Task: estimate the r2SCAN meta-GGA result for Ga at the Pd position in TaPd (P4/nmm, No. 129) (1 in every 16 substituted).
Answer: lattice constant a 3.291 Å, lattice constant c 6.055 Å, mean distance from the doped site to its 14 nearest neighbours 2.932 Å and change in volume per atom 0.020 %